transition-state theory on r²SCAN+rVV10 with PBEsol's prefactor predicts that a single Rh adatom at a B step (with a triangular microfacet), with In in every second site of its edge, of Rh(111) (remark: this method missed its lab check on barriers; the adatom is metastable, as it's lower once it enters or rearranges the surface; the slab's magnetism may be an artefact; the added element's arrangement is assumed) has a jump rate per path over the step edge to the lower terrace at 25 °C of 0.00042 s⁻¹, a jump rate per path over the step edge to the lower terrace at 100 °C of 0.58 s⁻¹, a jump rate per path over the step edge to the lower terrace at 250 °C of 2200 s⁻¹ and a jump rate per path over the step edge to the lower terrace at 400 °C of 210000 s⁻¹. transition-state theory on PBEsol with r²SCAN+rVV10's prefactor predicts that a single Cu adatom at an A-type step on Cu(111) with Ni in every other edge site (remark: the same calculation in r2SCAN+rVV10 missed its lab check on barriers; the added element's arrangement is assumed) has a jump rate per path over the step edge to the lower terrace at 25 °C of 1000 s⁻¹, a jump rate per path over the step edge to the lower terrace at 100 °C of 75000 s⁻¹, a jump rate per path over the step edge to the lower terrace at 250 °C of 1e+07 s⁻¹ and a jump rate per path over the step edge to the lower terrace at 400 °C of 1.6e+08 s⁻¹.